Q: What does DFT-PBEsol give for Al₄Pt₃Rh (Im-3m, no. 229)?
A: The calculated band gap is 0.0 eV.